Computed values

Q: What does r2SCAN+rVV10 give for Fm-3m MgS(100) on F-43m TiNiSn(100)?
A: The work of separation is 1.22 J/m², the shortest distance across is 2.32 Å and the interface dipole is -0.87 eV.